PBEsol run on SnGeSi4 (P3m1, #156), P on the Ge site (P_Ge) (next to 1 Ge and 3 Si), 1/6 substitution finished: N(E) within ~0.4 eV of E_F = 0.190 states/eV per atom
SCAN run on MoMn2Si (C2/m, #12) finished: theoretical band gap = 0.00 eV
PET-MAD-S 1.6 (machine-learned potential) run on Y5CuGa4 (P4/mmm, #123) finished: ΔH_f = -0.56 eV atom⁻¹
SCAN run on ordered Ge0.125Si0.875 (R-3m, #166), Mg on the Si site (Mg_Si) (next to 6 Si), 1/28 substitution finished: substitutional energy = -0.13 eV
r2SCAN run on CoBiAsO5 (P-1, #2), Sb on the Bi site (Sb_Bi), 1/4 substitution finished: cell spin magnetic moment = 12 μB, largest local spin magnetic moment μ_spin = 2.631 μB
HSE06 run on SiSbSe3, neutral Se vacancy (V_Se) in a sheet, 30-atom host supercell finished: theoretical max. energy gap near E_F = 1.296 eV, theoretical E_LUMO − E_HOMO = 1.296 eV
HSEsol+SOC run on Pt2Ag (I41/amd) finished: theoretical band gap = 0.00 eV
PBEsol run on Sc4Rh2CoZn (R-3m, #166), La on the Sc site (La_Sc) (next to 1 Co, 4 Rh, 6 Sc and 3 Zn), 1/16 substitution finished: N(E) within ~0.4 eV of E_F = 0.561 states/eV per atom